* crystalline Nb₃MoC₄–HfO₂ interface, with 7 O/nm² at the interface: r²SCAN (remark: a learned potential made the glass) work function of the separated electrode 5.417 eV
* crystalline NbWC₂–HfO₂ interface, with 2 O/nm² at the interface: r²SCAN (remark: a learned potential made the glass) work function of the separated electrode 5.586 eV, unrelaxed work of adhesion 3.299 J m⁻²
* crystalline Ti3NbN4 on amorphous Al2O3 with 7 O/nm² between them: r²SCAN (remark: a learned potential made the glass) work function of the separated electrode 6.096 eV
* largely disordered V₃Lu–Al₂O₃ interface, with 7 O/nm² at the interface: r²SCAN (remark: a learned potential made the glass) work function of the separated electrode 3.378 eV
* Ti₃Ni–ZrO₂ interface: r²SCAN (remark: a learned potential made the glass) work function of the separated electrode 3.616 eV, unrelaxed work of adhesion 4.443 J m⁻²
* crystalline Ru–ZrO₂ interface, with 2 O/nm² at the interface: r²SCAN (remark: a learned potential made the glass) work function of the separated electrode 5.467 eV, unrelaxed work of adhesion 1.877 J m⁻²
* largely disordered Ni₃Sr–Al₂O₃ interface, with 2 O/nm² at the interface: r²SCAN (remark: a learned potential made the glass) work function of the separated electrode 2.590 eV, unrelaxed work of adhesion 2.643 J m⁻²
* crystalline HfNbN₂–HfO₂ interface, with 7 O/nm² at the interface: r²SCAN (remark: a learned potential made the glass) work function of the separated electrode 5.686 eV
* Ni₃Co–HfSiO₄ interface: r²SCAN (remark: a learned potential made the glass) work function of the separated electrode 4.378 eV, unrelaxed work of adhesion 1.151 J m⁻²
* Pt₃Tl–Al₂O₃ interface: r²SCAN (remark: a learned potential made the glass) work function of the separated electrode 4.463 eV, unrelaxed work of adhesion 0.643 J m⁻²
* crystalline Nb–Al₂O₃ interface, with 2 O/nm² at the interface: r²SCAN (remark: a learned potential made the glass) work function of the separated electrode 4.538 eV, unrelaxed work of adhesion 2.394 J m⁻²
* largely disordered NbTl–ZrO₂ interface: r²SCAN (remark: a learned potential made the glass) work function of the separated electrode 3.763 eV, unrelaxed work of adhesion 1.834 J m⁻²
* largely disordered PtY–ZrO₂ interface, with 4.5 O/nm² at the interface: r²SCAN (remark: a learned potential made the glass) work function of the separated electrode 3.596 eV
* crystalline Mo₃NbC₄–ZrO₂ interface, with 7 O/nm² at the interface: r²SCAN (remark: a learned potential made the glass) work function of the separated electrode 5.807 eV
* crystalline TiAlC2 on amorphous Al2O3 with 7 O/nm² between them: r²SCAN (remark: a learned potential made the glass) work function of the separated electrode 5.497 eV
* crystalline Mo₃AlN₄–ZrO₂ interface: r²SCAN (remark: a learned potential made the glass) work function of the separated electrode 3.363 eV, unrelaxed work of adhesion 2.524 J m⁻²
* crystalline HfVN₂–ZrO₂ interface, with 4.5 O/nm² at the interface: r²SCAN (remark: a learned potential made the glass) work function of the separated electrode 5.755 eV
* CaMo on amorphous ZrO2: r²SCAN (remark: a learned potential made the glass) work function of the separated electrode 2.977 eV, unrelaxed work of adhesion 3.061 J m⁻²
* crystalline W3AlN4 on amorphous HfO2: r²SCAN (remark: a learned potential made the glass) work function of the separated electrode 4.347 eV, unrelaxed work of adhesion 2.268 J m⁻²
* La₃Ti–HfSiO₄ interface: r²SCAN (remark: a learned potential made the glass) work function of the separated electrode 2.659 eV
* Zn₃Al–Al₂O₃ interface: r²SCAN (remark: a learned potential made the glass) work function of the separated electrode 4.179 eV, unrelaxed work of adhesion 0.865 J m⁻²
* crystalline Nb₃MoN₄–ZrO₂ interface, with 7 O/nm² at the interface: r²SCAN (remark: a learned potential made the glass) work function of the separated electrode 6.702 eV
* crystalline OsW on amorphous Al2O3 with 2 O/nm² between them: r²SCAN (remark: a learned potential made the glass) work function of the separated electrode 4.981 eV, unrelaxed work of adhesion 2.089 J m⁻²
* crystalline Hf₃WC₄–ZrO₂ interface, with 7 O/nm² at the interface: r²SCAN (remark: a learned potential made the glass) work function of the separated electrode 5.186 eV